Simulation summary

| Crystal | Space group | System | Method | Remark | Result |
|---|---|---|---|---|---|
| Si28B6P4O75 glass (a borophosphosilicate with Si, B and P in the atomic proportions 14:3:2) | - | reaction B-O + HBr → B-Br + H-O of one molecule with one B-O bond, at one 1.35 Å bond picked as typical, with the attacked B bonded to 3 O, and the leaving O to 1 B and 1 Si at an angle of 142° to the bond | rev-vdW-DF2 on r2SCAN+rVV10 geometries | barely checked against measurements; the glass is a bond-switching model; probably about 0.2 eV too low, to judge by coupled cluster on molecules; the highest of 2 saddles | energy of the activated complex relative to the free gas and the bare glass 1.54 eV; transition-state energy above the molecule's lowest state beside the bond 1.54 eV |
| O_i in a-In-Zn-O (In:Zn = 1:1) | - | at a site where it rests at charge 0 as a peroxide ion, with O bonded to In at 2.19 Å, In at 2.23 Å, In at 2.30 Å, and O bonded to Zn at 1.99 Å, In at 2.27 Å | HSE06 | a learned potential made the glass; not checked against measurements, and a related check on crystals missed; a single hole may be bound too weakly; one site in one model; includes a lasting rearrangement of the glass | E(-/2-) - E_VBM 0.63 eV |
| bixbyite Y2O3 | - | Si_Y center, on the Y site with 6 O neighbours at a mean 2.28 Å, net spin 1 μB at charge +2 and 0 μB at charge +1 | r2SCAN | the host also self-traps holes; from an extrapolated curve; such barriers missed their lab check, and real ones can be far lower | classical hole-capture energy barrier from the crossing of the configuration-coordinate curves, initial charge +1 0.19 eV; hole capture barrier from Marcus theory (initial charge state +1) 0.21 eV |
| Pca2₁ ZrO2 with 6.25% Ta on cation sites and 3.12% N on anion sites | - | stress-free, one quasi-random Zr30Ta2O62N2 cell, uniform polarization reversal with the polar and spacer layers swapping roles | LDA | not checked against measurements | ΔE between final and initial polarization states, E_final − E_initial, with dopants kept on their original sites 12.5 meV per formula unit; Ps along c (ΔP/2) 57.4 μC cm⁻² |
| the gas-phase oxidative addition Pt(acac)2 + CH3OH → PtH(CH3O)(acac)2 | - | acac: acetylacetonate | transition-state theory with Eckart tunneling on ωB97M-V//ωB97X-D3(BJ) | this method missed its lab check on rates; may be far slower at low pressure | log₁₀ of the rate coefficient in cm³ molecule⁻¹ s⁻¹ at 100 °C in the high-pressure limit -41.0; log₁₀ of the rate coefficient in cm³ molecule⁻¹ s⁻¹ at 200 °C in the high-pressure limit -35.4; log₁₀ of the rate coefficient in cm³ molecule⁻¹ s⁻¹ at 300 °C in the high-pressure limit -31.6; log₁₀ of the rate coefficient in cm³ molecule⁻¹ s⁻¹ at 400 °C in the high-pressure limit -28.9 |
| fluorine incorporated in place of oxygen in an amorphous oxide of In, Ga and Zn in the atomic ratio 1:4:1 | - | mean over sites, Fermi level at the conduction band minimum, against ½F2 and ½O2 | DD-PBE0 | a learned potential made the glass; not checked against measurements | charged-state formation energy (q = +1) 0.02 eV |
| TiSi2 | Cmcm | free-standing 0.71 nm thick (001) film, 4 atomic layers, 300 K, current along [100] | r2SCAN | not checked against measurements | conductance per unit width in the ballistic limit 4.65 G₀/nm; ballistic conductance per unit area 0.505 ×10¹⁵ S/m²; ratio of ballistic conductance per cross-sectional area to that of the bulk 1.39; electrical conductivity normalized to the bulk value for the same constant relaxation time 1.18 |
| amorphous ternary oxide containing indium and zinc in a mole ratio of 2 to 1 | - | Zn atom (bonded to 4 O; 3.10 Å from the defect) at an O vacancy holding one H (charge +1; as H on metal; the missing O was bonded to 3 In; nearest metals In at 2.1 Å, In at 2.2 Å, In at 2.5 Å, Zn at 3.1 Å and Zn at 3.1 Å) | HSE06 on r2SCAN geometries | such values missed their lab check; a learned potential made the glass; the sign means little, as η is near 1 | ⁶⁷Zn quadrupolar coupling constant C_Q -19.6 MHz |
| rutile GeO2 | P42/mnm | Si on Ge's site next to a vacancy of Ge, charge -2, spin 1, about C1 symmetry, nucleus: Si with 6 O at 1.76 to 1.81 Å, part of the defect, 5.4 Å from the atom with the most spin | r2SCAN on HSE06 geometries | the isotropic part lacks core polarization | isotropic HFCC of ²⁹Si 12.1 MHz; ²⁹Si anisotropic HFCC A_aniso (A∥ = A_iso + 2A_aniso) -0.32 MHz |
| the aqueous cleavage of the Ge-O bond of Ge(OH)3-OGe(OH)3 (a cluster model of GeO2) by acid hydrolysis with H3O⁺ | - | 4 further explicit waters, etchant at 1 mol/L, an alternative to the lowest path found, associative path | PBE0-D3(BJ)/SMD//B3LYP-D4 | this method missed its lab check; probably too high, as the hydronium must stay beside the bond | ΔG‡ at 25 °C (maximum rise in G from the reactants or any prior minimum) 45.1 kJ mol⁻¹ |
| m-ZrO2 | - | Ta_Zr-H_i complex, charge -1, C1 symmetry, local vibrational mode: the highest of 3, mainly a stretch of Ta-H | PBEsol at r2SCAN's lattice | - | harmonic vibrational wavenumber 1658 cm^-1 |
| rearranged amorphous Si3N4 with F and NH | - | one impact of a neutral 5 eV O atom, incident along the normal, aimed at a point 0.1 Å from the highest Si atom, on a line that passes 0.69 Å from F 0.6 Å above the top and 0.10 Å from Si 0.8 Å below the top, slab at 0 K, depths below the host's highest atom, negative above it | r2SCAN molecular dynamics | the total energy wasn't well conserved; one trajectory, not a mean; a learned potential made the glass | change in potential energy ΔU at t = 67.2 fs 2.13 eV; change in potential energy ΔU at t = 70.2 fs 1.81 eV; change in potential energy ΔU at t = 121.2 fs 1.95 eV; change in potential energy ΔU at t = 143.7 fs 1.88 eV; change in potential energy ΔU at t = 181.2 fs 0.20 eV; change in potential energy ΔU at t = 257.7 fs 0.05 eV |
| added nitrogen atom in amorphous Ta50Si20N30 | - | mean over cells, no tunneling | PBEsol + harmonic transition-state theory on rescaled r2SCAN geometries and vibrations | not checked against measurements; the glass itself settled at a site, which makes this unsure; exchange with the host's own atoms wasn't searched, and may be easier; for H in metallic glasses such barriers are mostly above the measured ones; a learned potential made the glass; may be off by several orders of magnitude | log10 of the diffusion coefficient in m²/s at 25 °C -43.3; log10 of the diffusion coefficient in m²/s at 100 °C -35.9; log10 of the diffusion coefficient in m²/s at 400 °C -22.8 |
| InGaZnO4 quenched into the amorphous state at 3 K ps⁻¹ | - | O atom (neighbours Zn at 1.98 Å (which has 4 O), In at 2.08 Å (5 O), In at 2.13 Å (5 O), In at 2.54 Å (4 O); 3.09 Å from the defect) at an O vacancy (charge 0; the missing O was bonded to 3 In; nearest metals In at 1.9 Å, In at 2.0 Å, In at 2.1 Å, Zn at 2.9 Å and Ga at 3.4 Å), 1 eV broadening, energy scale calibrated to ZnO's measured peak | r2SCAN with half a core hole | such values missed their lab check; a learned potential made the glass | O K-edge XANES onset energy at σ = 0.25 Mb 530.87 eV; E_centroid (O K-edge XAS, 528–548 eV) 538.19 eV; energy of the 1st of 4 peaks in the oxygen K-edge X-ray absorption spectrum 532.3 eV; absorption peak position E_peak at the O K edge (peak 2 of 4) 535.0 eV; photon energy at the 3rd of 4 O K-edge absorption maxima 537.8 eV; location of the 4th of 4 maxima in the O K-edge absorption cross-section 541.1 eV |
| CH3CH2CH2CH3 adsorbed on Rh(100) | - | - | rev-vdW-DF2 | this method missed its lab check | adsorption energy (negative values indicate binding) -0.55 eV; formation energy (reference species: CH4(g), H2(g)) 1.41 eV |
| reactant complex of the gas-phase ligand exchange NiH(tmeda)Cl + AlH3 → NiH2(tmeda) + AlH2Cl | - | triplet; tmeda: tetramethylethylenediamine | ωB97M-V//ωB97X-D3(BJ) | not checked against measurements; a ground state's spin is unsure | enthalpy relative to the separated reactants at 298 K -149.3 kJ mol⁻¹ |
| pristine (-111) facet of m-HfO2 | - | Cl atom (bonded to Cl, and to Hf of the surface) of intact adsorbed Cl2, coverage 0.76 per nm² | r2SCAN+rVV10 | at best metastable, as a reacted form is lower | bond length d(Cl-Cl) 2.06 Å; chlorine–hafnium bond distance to the surface 2.65 Å; z − z(top heavy atom of the adsorbate-free surface) 1.2 Å |
| reaction Pt(CH3)3(Cp)* → Pt(CH2)(CH3)2(Cp)* + H* on Si-terminated PtSi(011) (axes b < a < c) precovered with 17.7 Pt per nm² | - | 1.58 nm² cell | optB88-vdW//rev-vdW-DF2 | the same calculation in rev-vdW-DF2 missed its lab check on clean surfaces' barriers; the barrier may be far too high, as the path may not begin at the reactant's lowest pose | transition-state energy relative to the gas-phase reactant -1.26 eV |
| α-cristobalite SiO2(101) with 4.9 NH2 per nm² | - | etch step (*O)3SiF + HF(g) + HF(g) → (*O)2SiF2 + *OH + HF(g) (HF breaking the Si-O back bond, with a second HF as the proton's relay), 1.63 nm² cell | HSE06-D3(BJ)//r2SCAN+rVV10 with a ωB97M-V cluster correction | not checked against measurements; a better way to the gas may need less; the surface is metastable, as it has a lower form | desorption energy E_des of the volatile product 0.54 eV |
| amorphous Ga-Zn oxide (Ga:Zn = 5:1) | - | O atom (bonded to 4 Ga; to 3 Ga without the defect; 2.94 Å from the defect) at an O vacancy with one H 2.9 Å away (charge -1; as H on metal; the missing O was bonded to 3 Ga; the metals nearest to the vacant site are Ga at 1.6 Å, Ga at 1.6 Å, Ga at 2.1 Å, Ga at 3.4 Å and Ga at 3.4 Å) | LAK on r2SCAN geometries | such values missed their lab check; a learned potential made the glass; metals trap two of the electrons; the sign means little, as η is near 1 | ¹⁷O quadrupole coupling constant (C_Q) 2.35 MHz |
| pristine (110) surface of rutile TiO2 | - | ordered monolayer of the carboxylic acid C12H22O2 (R-COOH → RCOO* + H*, R = undec-10-enyl, H* on a surface anion), 5.23 molecules per nm², 2 per cell | r2SCAN+rVV10 on rev-vdW-DF2 geometries | this kind of calculation missed its lab check; sensitive to the slab's thickness; such changes were mostly too negative; not every molecule is bonded to the surface; protons moved, so the layer isn't quite the equation's product | work function shift ΔΦ on coating (vacuum-level step, excluding band bending) -1.57 eV |
| zinc-blende AlAs | F-43m, no. 216 | Mg_i center, in the lowest form on its migration path | HSE06 | not checked against measurements | principal value of the isotropic elastic dipole tensor, P, for q = +2 and EF = E_VBM (positive = expansive) 7.6 eV |
| decomposition of surface-bound Mo(CH2CHCHCH2)3 to surface-bound Mo(CH2CHCHCH2)2(CH2CHCCH2) and H on Mo(110) with 9.1 coadsorbed NH per nm² | - | 1.75 nm² cell | harmonic transition-state theory on optB88-vdW//rev-vdW-DF2 | the same calculation in rev-vdW-DF2 missed its lab check on clean surfaces' barriers; the layer has a lower arrangement that the search missed; any barrier to entering the layer is left out; may be too fast, as any rise to the separated fragments isn't counted | log₁₀ of the reaction probability per gas-surface collision at 300 °C, without blocking by the layer 0.0 |
| carbon-doped 2H-WS2 (P63/mmc) at a doping level of 7.7×10²⁰ atoms/cm³ (2.08% S-site substitution) | - | bulk layered crystal, periodic array of neutral dopants, at the undoped r2SCAN+rVV10 lattice | r2SCAN+rVV10 | not checked against measurements | mean stress-free linear lattice strain -0.086 %; Δc/c upon cell relaxation -0.290 %; linear strain transverse to c on releasing the cell constraint 0.015 %; (Δa/a)/N_dopant -1.13 Å3; theoretical Eg(strained) − Eg(unstrained) for the dopant-induced lattice strain alone -0.015 eV |